RuOsB$_2$ [P$\bar{6}$m2] (element: Ru) was studied in PBEsol, harmonic, where its 1D u$_{rms}$ (Ru, 298 K, PBEsol) equals 0.043 Å.
B2 RuAl [Pm-3m] (element: Ru) was studied in PBEsol, harmonic, where its 1D u$_{rms}$ (Ru, 298 K, PBEsol) equals 0.060 Å.